Simulation summary

formula & symmetry & case & functional & remark & substitution energy [eV] \\
\hline
BAl$_{3}$P$_{2}$As$_{2}$ & P3m1, no. 156 & Pb$_{B}$ center, 1 in 4 & LDA & doubtful: it includes the strain energy of another functional's geometry & -0.17 \\
Pt$_{3}$In$_{7}$ & Im$\bar{3}$m, no. 229 & Ag$_{In}$ center (4-fold site), 1 in 28 & PET-OMat-S (machine-learned potential) & - & 0.60 \\